DFT results

Q: What does r2SCAN meta-GGA give for SnGeSi6O16 (space group C2)?
A: The average electron effective mass is 0.85 m0.

Q: What does PBE+D3(BJ) give for a two-dimensional structure of AsPTe3 (space group C2/m, no. 12) (3 layers)?
A: The average electron effective mass is 0.07 m0.